Simulation summary

Formula & Space group & System & Functional & Surface energy [J/m²] \\
\hline
BaSbO3 & Fm-3m & (331) surface & r²SCAN & 0.48 \\
cubic BaTcO3 & Pm-3m, no. 221 & (211) face & r²SCAN & 1.49 \\
cubic Ta6AlSb & Pm-3, no. 200 & (211) face & r²SCAN & 2.09 \\
orthorhombic LiNb2O5 & Cmcm, no. 63 & (011) face & r²SCAN & 0.96 \\